Calculated properties

[r2SCAN meta-GGA] MgAg2SiSe4 [Pmn21]: hole mass (harmonic mean over directions) = 0.878 m_e
[DFT-LDA] tetragonal ScBaF5 [P4/mmm, tetragonal] (remark: doubtful): hole mass (harmonic mean over directions) = 1.914 m_e
[revTPSS] orthorhombic HgCd2S2Te [Imm2, orthorhombic] (remark: doubtful: the gap is so narrow that the bands may be inverted): hole mass (harmonic mean over directions) = 0.096 m_e
[GGA-PBEsol] cubic ZrRb2F6 [Fm-3m, cubic] (remark: doubtful): hole mass (harmonic mean over directions) = 7.214 m_e
[rVV10] monoclinic SnBr2I2 [C2/c, monoclinic] (remark: doubtful): hole mass (harmonic mean over directions) = 1.604 m_e
[r2SCAN meta-GGA] tetragonal Al2RbKO4 [I-4, tetragonal]: hole mass (harmonic mean over directions) = 1.962 m_e, highest zone-centre vibration of the computed cell = 876.6 cm⁻¹, energy of mixing from RbAlO2 and KAlO2 in the I-42d structure = 5.668 meV/atom
[optB86b-vdW] Y2ZrO5 [Cmcm]: hole mass (harmonic mean over directions) = 1.312 m_e
[GGA-PBEsol] orthorhombic TlHIBr [Ima2, orthorhombic]: hole mass (harmonic mean over directions) = 0.426 m_e, shear modulus (Hill average) = 6.67 GPa, Young's modulus (Hill average) = 17.46 GPa, highest zone-centre vibration of the computed cell = 1113 cm⁻¹, energy of mixing from TlHBr2 and TlHI2 in the I4/mcm structure = 1.769 meV/atom, Poisson's ratio (Hill average) = 0.308
[rev-vdW-DF2] AsSeBr [P63mc]: hole mass (harmonic mean over directions) = 0.744 m_e, shear modulus (Hill average) = 15.83 GPa, Young's modulus (Hill average) = 39.87 GPa, elastic constant C11 = 74.68 GPa, elastic constant C12 = 25.19 GPa
[r2SCAN+D4] SrAg2Se2 [P-3m1]: hole mass (harmonic mean over directions) = 0.309 m_e
[DFT-LDA] tetragonal PbLiNaGeS4 [I-4, tetragonal]: hole mass (harmonic mean over directions) = 0.617 m_e
[AM05] rhombohedral Ga2Zn2O5 [R3m, rhombohedral]: hole mass (harmonic mean over directions) = 1.220 m_e